Calculated properties

[GLLB-SC] ordered W0.25Mo0.75S2 (P-6m2): CBM effective mass = 0.60 m_0
[GGA-PBE] GaB4P5 (Cm), +1.2% shear strain between [001] and [010] (remark: doubtful): CBM effective mass = 0.33 m_0
[GGA-PBE] VWS2Se2 (P3m1): magnetic moment per atom = 0.1 μ_B/atom
[r²SCAN] PdNi2 (P-3m1): magnetic moment per atom = 0.6 μ_B/atom